CuAlO(AsO4) [P21/c] by r²SCAN => As rms displacement from equilibrium along a, ⟨u_a²⟩^(1/2), at 298 K 0.070 angstrom, root mean square displacement (RMSD) of As along the crystallographic b axis at 298 K 0.069 angstrom, As c-axis RMS displacement at 298 K 0.082 angstrom, O rms displacement from equilibrium along a, ⟨u_a²⟩^(1/2), at 298 K 0.102 angstrom, root mean square displacement (RMSD) of O along the crystallographic b axis at 298 K 0.089 angstrom, O c-axis RMS displacement at 298 K 0.100 angstrom